Calculated properties

barium indium niobate (space group No. 123), +1% biaxial strain in (001), no Poisson relaxation by PBE (remark: doubtful) → direction-averaged hole mass mh (harmonic mean) 0.648 mₑ
AuCNS (space group P63mc) by PBE → direction-averaged hole mass mh (harmonic mean) 0.604 mₑ
rock-salt silver chloride (space group No. 225), (001) biaxial strain, ε = +0.5% by TASK → direction-averaged hole mass mh (harmonic mean) 0.659 mₑ
ordered CuAl0.5Ga0.5S2 (space group No. 82), (001) biaxial strain, ε = -2% by PBE+D3 → direction-averaged hole mass mh (harmonic mean) 0.532 mₑ
cubic lanthanum aluminate, +1.6% biaxial strain in (001), no Poisson relaxation by PBEsol+D3(BJ) (remark: doubtful) → direction-averaged hole mass mh (harmonic mean) 0.882 mₑ
laffittite (AgHgAsS3), (001) biaxial strain, ε = +0.5% by PBE+D3(BJ) (remark: doubtful) → direction-averaged hole mass mh (harmonic mean) 1.163 mₑ
NaBaTiNbO6 (space group No. 216) by mBJ (remark: doubtful) → direction-averaged hole mass mh (harmonic mean) 1.955 mₑ
TaVO5 (space group Pm), at 3 GPa by r²SCAN+rVV10 → direction-averaged hole mass mh (harmonic mean) 1.870 mₑ
GaP (space group R-3m), at 4 GPa by PBE → direction-averaged hole mass mh (harmonic mean) 0.245 mₑ; vs lab value: GaP (F-43m) at ambient pressure: hole mass = 0.5 m_e (298 K)
WSSe (space group No. 8), (100) biaxial strain, ε = +1.6% by PBE+D3(BJ) → direction-averaged hole mass mh (harmonic mean) 0.677 mₑ, elastic strain energy 7.430 meV atom⁻¹, average in-plane stress (tensile positive) 3.985 GPa
HfSn3O8 (space group Pmmm), at 6 GPa by PBE (remark: doubtful) → direction-averaged hole mass mh (harmonic mean) 1.776 mₑ
CaAl2ZrO6 (space group R32) by r2SCAN → direction-averaged hole mass mh (harmonic mean) 1.015 mₑ
HfTi3O8 (space group C222), at 4 GPa by PBEsol (remark: doubtful) → direction-averaged hole mass mh (harmonic mean) 2.194 mₑ
ordered W0.25Mo0.75S0.25Se1.75, nanosheet, +2% equibiaxial in-plane strain by LAK → direction-averaged hole mass mh (harmonic mean) 2.171 mₑ, elastic strain energy 10.73 meV atom⁻¹, avg. in-plane σ2D (tension > 0) 2.667 N/m
GeSi2N4 (space group No. 6), under 3 GPa pressure by PBEsol → direction-averaged hole mass mh (harmonic mean) 1.145 mₑ
alpha-gallium oxide (space group No. 167), (0001) biaxial strain, ε = +1% by PBE+D3(BJ) → direction-averaged hole mass mh (harmonic mean) 1.483 mₑ
BaPbSn2O6 (space group No. 38), +1% biaxial strain in (001), no Poisson relaxation by PBE+D3(BJ) (remark: doubtful) → direction-averaged hole mass mh (harmonic mean) 1.467 mₑ
Al3PAs2 (space group Imm2), -2% uniaxial strain along [010] by PBEsol+SOC → direction-averaged hole mass mh (harmonic mean) 0.275 mₑ
Cd4HgZnS6 (space group No. 8), under 4 GPa pressure by GLLB-SC → direction-averaged hole mass mh (harmonic mean) 0.360 mₑ
ordered AlP0.75As0.25 (space group No. 115), (001) biaxial strain, ε = +1.5% by mBJ → direction-averaged hole mass mh (harmonic mean) 0.421 mₑ
ordered Sn0.2Si0.8C (space group No. 44), (001) biaxial strain, ε = -1% by GFN1-xTB (tight binding) (remark: doubtful) → direction-averaged hole mass mh (harmonic mean) 0.853 mₑ
TiSiC2 (space group No. 186) by r2SCAN (remark: doubtful) → direction-averaged hole mass mh (harmonic mean) 1.578 mₑ
ordered Sn0.5Ge0.5Se0.5Te0.5 (space group No. 26), +2% biaxial strain in (100), no Poisson relaxation by r²SCAN+rVV10 → direction-averaged hole mass mh (harmonic mean) 0.350 mₑ, elastic strain energy 3.063 meV atom⁻¹, average in-plane stress (tensile positive) 0.932 GPa
ordered Ga0.5Al0.5As0.5P0.5 (space group No. 6), [010] axis strained by -4.5%, remaining dimensions unchanged by PBEsol → direction-averaged hole mass mh (harmonic mean) 0.230 mₑ, elastic strain energy 21.79 meV atom⁻¹, σ (uniaxial, tension positive) -7.346 GPa